First-principles data

## Ta₆PtIn (Pm3̄)
r²SCAN results
tantalum electric field gradient (Vzz): -9.46 ×10²¹ V/m²
tantalum electric field gradient (EFG) asymmetry parameter: 0.44
magnitude of the Ta quadrupole coupling constant: 725 MHz
Ta NQR frequency ν_NQR (highest line): 152 MHz
platinum electric field gradient (Vzz): 0.00 ×10²¹ V/m²
indium electric field gradient (Vzz): 0.00 ×10²¹ V/m²

## ZrCuAuAl (P6₃mc)
r²SCAN results
perceptual lightness L*: 76
a* value: -2
b* (CIELAB color): -1
C*ab: 3

## FeBe₄Al (F4̄3m)
r²SCAN results
mean Bader charge on iron atoms: -1.73 e
mean Bader charge on beryllium atoms: 1.16 e
mean Bader charge on aluminum atoms: 1.68 e

## Pr₂Te₄O₁₁ (C2/c)
HSE results
remark: 4f levels left out
calculated band gap: 4.7 eV